Simulation summary

At the r2SCAN level, gallium phosphide (Pa-3) (on the lattice of GaAs) shows a mean distance to the closest neighbouring atom of 2.348 Å and a ⟨dNN⟩ (P site, 4-fold coordination) of 2.479 Å.